Computed values

formula, space group, system, functional, remark, result
Fr3TeSe, #143, "Cl_Se, 1 in 6", DFT (PBEsol), -, lattice constant a 9.552 Å; lattice constant c 6.054 Å; mean distance from the doped site to its nearest neighbour 3.473 Å; change in volume per atom -0.493 %
Ga2Al5P4As3, #160, "Se_P (site 3 of 4), 1 in 16", SevenNet-0 (machine-learned potential), -, substitution energy -0.3 eV
FeNiSe4, C2/m, "Co substituting for Ni, 1 in 6", SevenNet-0 (machine-learned potential), doubtful: it includes the strain energy of another functional's geometry, substitution energy 0.1 eV
Pd3Se, #63, "(100) facet, 11.5 Å film", DFT (PBEsol), -, work function 4.4 eV
CdIn11Al4Sb16, #82, -, hybrid DFT (HSE06), -, calculated widest gap near the Fermi level 0.712 eV; calculated gap between filled and empty levels 0.000 eV
Sb10Se3, #166, "P_Se (6-fold site), 1 in 12", HSE06+D3(BJ), -, density of states within about 0.4 eV of the Fermi level 0.105 states/eV per atom
TiTaIr2, #123, "(110) facet, 10.2 Å film", DFT (r2SCAN), -, density of states within about 0.2 eV of the Fermi level 0.682 states/eV per atom
Ca2Zn7Al, #115, "Ta_Ca, 1 in 8", HISS, -, density of states within about 0.4 eV of the Fermi level 0.349 states/eV per atom
Cs2Zn2STe2, #12, -, DFT (PBEsol), -, hole mass (harmonic mean over directions) 0.500 m_e; shear modulus (Hill average) 12.05 GPa; Young's modulus (Hill average) 30.30 GPa; Poisson's ratio (Hill average) 0.258; longitudinal speed of sound in a polycrystal 2.733 km/s
tavorite LiFeSO4F, #2, "vanadium substituting for S, 1 in 4", DFT (r2SCAN), -, lattice constant a 5.210 Å; lattice constant b 5.453 Å; lattice constant c 7.327 Å; mean distance from the doped site to its 4 nearest neighbours 1.711 Å; change in volume per atom 1.465 %
Si3CO8, #5, -, WC, doubtful, hole mass (harmonic mean over directions) 4.956 m_e
CrGeO4, #109, "(110) facet, 8.8 Å film", DFT (LDA), -, density of states within about 0.2 eV of the Fermi level 0.343 states/eV per atom; spin polarisation near the Fermi level 99.90 %; largest spin moment on one atom 2.220 μB
ZnBiInS4, Imma, "neutral Zn vacancy, 28-atom cell", DFT (LDA), doubtful, net spin moment of the cell 0.000 μB
Sc3CoAl5, #38, -, hybrid DFT (HSE06), -, density of states within about 0.4 eV of the Fermi level 0.366 states/eV per atom
Y2ScCu3, #123, -, DFT (r2SCAN), -, volume 19 Å³ per atom
RhPt2Zn, #139, "(100) facet, 5.8 Å film", DFT (r2SCAN), -, density of states within about 0.2 eV of the Fermi level 0.895 states/eV per atom; spin polarisation near the Fermi level -0.67 %; largest spin moment on one atom 0.132 μB
Sc3PtAu2In3, #157, "Zn_In, 1 in 9", DFT (PBEsol), -, density of states within about 0.4 eV of the Fermi level 0.523 states/eV per atom
YO2, #12, "(010) facet, 3.7 Å film", SevenNet-0 (machine-learned potential), -, surface energy 1.0 J/m²
fluorite-type PtSn2, -, "Ge_Pt, 1 in 8", DFT (r2SCAN), doubtful, density of states within about 0.4 eV of the Fermi level 0.420 states/eV per atom
CaPb, #123, "(110) facet, 20.1 Å film", DFT (PBEsol), -, density of states within about 0.2 eV of the Fermi level 0.482 states/eV per atom
FePdSb4, #14, "(001) facet, 6.4 Å film", optB88-vdW, doubtful: it includes the strain energy of another functional's geometry, surface energy 0.8 J/m²
inverse Heusler Fe2CoAl, -, -, DFT (r2SCAN), -, density of states within about 0.2 eV of the Fermi level 0.787 states/eV per atom; mean Fermi velocity 3.527 10⁵ m/s; spin polarisation near the Fermi level -55.25 %; largest spin moment on one atom 2.768 μB
Rb8SeSTe2, #10, -, MACE-MPA-0+D3(BJ) (machine-learned potential), -, shear modulus (Hill average) 6.10 GPa; Young's modulus (Hill average) 16.08 GPa; highest zone-centre vibration of the computed cell 142.8 cm⁻¹; energy of mixing from Rb4SeTe and Rb4STe in the R-3m structure 1.427 meV/atom; Poisson's ratio (Hill average) 0.318; longitudinal speed of sound in a polycrystal 2.665 km/s
BaAl2Ga2O7, P63/m, -, HISS, -, bulk modulus 172 GPa
Ca6SnSiO2, #123, -, PBE0, -, onset of strong absorption (10 per μm) 1.168 eV; reflectance at 589 nm 31.94 %; refractive index at 589 nm 3.123; extinction coefficient at 589 nm 1.163; refractive index at 193 nm 1.249; extinction coefficient at 193 nm 1.819
Al2TeSe4, #87, "(100) facet, 11.2 Å film", MGGAC, -, ionization potential 6.5 eV
Zr3TaC2N2, R-3m, -, r2SCAN+SOC, -, density of states within about 0.2 eV of the Fermi level 0.288 states/eV per atom
Ba3MnN3, #176, "(0001) facet, 10.9 Å film", DFT (PBEsol), -, net moment 0.1 μB per atom
MgCd2O3, #9, "(010) facet, 15.6 Å film", r2SCAN+rVV10, -, ionization potential 5.8 eV
Ti4SnC2Se, #187, "neutral Ti_Sn, 32-atom cell", DFT (LDA), -, density of states within about 0.4 eV of the Fermi level 0.551 states/eV per atom
Cu2InSb, #26, -, MACE-MPA-0 (machine-learned potential), -, bulk modulus 69 GPa
Ti2IrSi2, #127, "(100) facet, 6.1 Å film", hybrid DFT (HSE06), -, calculated band gap 0.0 eV